According to r2SCAN+U, NiSn(BO₃)₂ (R-3, No. 148) has a bulk modulus B of 176 GPa.
According to DFT-r2SCAN, CaCu₂O₂ (Pnma, No. 62) has a bulk modulus B of 88 GPa.